Calculated properties

Calculations on Ne at an interstitial site in cubic ordered W0.875Mo0.125 (Im-3m) with r²SCAN yield a single-atom neon binding energy in the host of -11.05 eV, a ΔV on adding one Ne atom of 15.1 Å³ and a total magnetic moment of the cell with one extra Ne atom relative to the pristine cell of 0.00 Bohr magnetons.
With r²SCAN, we obtain for interstitial Ne in Nb8Ni2PdSb4 (I-42m) a single-atom neon binding energy in the host of -2.82 eV, a ΔV on adding one Ne atom of 10.8 Å³ and a total magnetic moment of the cell with one extra Ne atom relative to the pristine cell of 0.00 Bohr magnetons.
With r²SCAN, we obtain for Ne at an interstitial site in monoclinic Ti2TaC2 (C2/c) a single-atom neon binding energy in the host of -4.32 eV, a ΔV on adding one Ne atom of 10.3 Å³ and a total magnetic moment of the cell with one extra Ne atom relative to the pristine cell of 0.00 Bohr magnetons.